First-principles data

HSE06@PBE gives BaSrZr2O6 (space group P4/mmm) a calculated band gap of 5.05 eV.
HSE gives Mg4S2TeSe (space group #160) (superlattice with a 1 + 1 repeat) a calculated band gap of 2.18 eV.
PBEsol0 predicts that zincblende SiGe (superlattice with a 1 + 1 repeat) (remark: doubtful: differences from other cells or methods may come from unequal k-meshes, smearings or other settings) has a calculated band gap of 1.75 eV. Experiment gives Si0.5Ge0.5 (alloy, amorphous) an optical gap of 1.43 eV (film, hydrogenated a-Si,Ge:H, about 50 at.% Ge, magnetron sputtered, Tauc plot).
HSEsol gives a sheet of PtSeTe (two layers, turned 180°, Te over Se) a calculated band gap of 0.75 eV.
rVV10 predicts that TiGaAl2Sb4 (space group P-4m2) has a calculated band gap of 0.00 eV.
AM05 predicts that Sr2SeS (space group #123) (superlattice with a 1 + 1 repeat) has a calculated band gap of 2.25 eV.
HSE06@PBE predicts that rocksalt silver(I) chloride has a calculated band gap of 2.34 eV. In the lab, it shows a band gap of 3.2 eV (298 K).
LDA predicts that a 2D slab of Cd2AsI (double layer, interlayer rotation 180°, I at the As top site) has a calculated band gap of 0.00 eV.
SCAN gives Zn2GeSe4 (space group I-42m) a calculated band gap of 1.71 eV.
r2SCAN+D3(BJ) gives SrCaN (space group #13) (superlattice with a 2 + 2 repeat) a calculated band gap of 0.00 eV.
GGA-PBEsol predicts that HfZrTiSnO8 (space group #3) (superlattice with a 1 + 1 repeat) has a calculated band gap of 3.22 eV.
SCAN predicts that CdHgZn2S2Se2 (space group #156) (superlattice with a 1 + 1 repeat) has a calculated band gap of 0.93 eV.
PW91 gives Sb (antimony) (space group #191) a calculated band gap of 0.00 eV. In experiments on Sb (amorphous), the band gap is 0.1 eV.
HSE gives ZrSnS2Se2 (space group #5) (superlattice with a 1 + 1 repeat) a calculated band gap of 1.93 eV.
GGA-PBEsol gives a sheet of WS2 (two layers, turned 180°, S over a hollow) a calculated band gap of 1.41 eV.
r2SCAN+D3(BJ) gives a 2D slab of InBiPBr (double layer, interlayer rotation 180°, Bi at the P top site) a calculated band gap of 0.00 eV.
HSE06@PBE predicts that SiGeO4 (space group #65) (superlattice with a 1 + 1 repeat) has a calculated band gap of 4.62 eV.
LDA predicts that a sheet of CdI2 has a calculated band gap of 2.27 eV.
TPSS predicts that Pt2GeSi (space group #26) has a calculated band gap of 0.00 eV.
LDA predicts that SrCd2As2 (space group #164) (remark: doubtful: the gap is so narrow that the bands may be crossed or inverted) has a calculated band gap of 0.05 eV.
GGA-PBE predicts that CsCaBr3 (caesium calcium bromide) (space group #194) has a calculated band gap of 4.20 eV.
WC predicts that BiRuO3 (space group #161) has a calculated band gap of 0.00 eV.
HSE06@PBE predicts that AlGaP2O8 (space group #5) (superlattice with a 2 + 2 repeat) has a calculated band gap of 7.00 eV.
LDA gives NbMoSe2S2 (space group #156) (superlattice with a 4 + 4 repeat) a calculated band gap of 0.00 eV.
PBE0@PBE gives a sheet of InGaSe2 (two layers, turned 180°, Se over Se) a calculated band gap of 2.55 eV.
PBE0 gives SnSi2 (space group #141) a calculated band gap of 1.35 eV.
GGA-PBE gives Cd2MgZnTe4 (space group I-4) (1 + 1 superlattice) a calculated band gap of 1.27 eV.
HSEsol predicts that a 2D slab of MoSTe (double layer, interlayer rotation 180°, S at the Mo top site) has a calculated band gap of 0.35 eV.
r²SCAN predicts that PbSnTeSe (space group #123) has a calculated band gap of 0.00 eV.
HSE06@PBE gives RbAgY2F8 (space group #10) (superlattice with a 1 + 1 repeat) a calculated band gap of 5.05 eV.
MS2 gives hexagonal close-packed iridium a calculated band gap of 0.00 eV. In experiments on Ir (phase not stated), the band gap is 0 eV (metallic, no gap).
GGA-PBEsol gives CsKNa2Au4 (space group #47) (superlattice with a 2 + 2 repeat) a calculated band gap of 0.00 eV.